formula & case & theory & remark & initial-state Ga 1s core-level binding energy shift relative to the Ga average in the defect-free film [eV] & initial-state Ga 1s core-level shift (CLS) from the same atom's binding energy in the pristine structure [eV] \\
\hline
amorphous form of InGaZnO$_{4}$ & Ga atom (bonded to 5 O; to 4 O without the defect; 2.40 Å from the defect) at interstitial H (charge +1; as a hydroxyl; nearest metals Ga at 2.4 Å, Ga at 2.7 Å, Zn at 2.7 Å, Ga at 2.8 Å and Ga at 3.2 Å) & r²SCAN & not checked against measurements; a learned potential made the glass; includes a lasting rearrangement of the glass; without the cell's charged background, about 0.2 eV higher per unit of positive charge; with the core hole its sign may differ & 0.07 & -0.01 \\